DFT results

Al4C3 in #12; r2SCAN0; photon energy at which the absorption coefficient reaches 10 μm⁻¹ 5.097 eV; reflectance R at λ = 589 nm 19.03 %; n(589 nm) 2.548; extinction coefficient k at 589 nm 0.000; n(193 nm) 3.937; extinction coefficient k at 193 nm 1.306; vs experimental value: Al4C3 (phase not stated): refractive index = 2.7 (at 589 nm, hexagonal)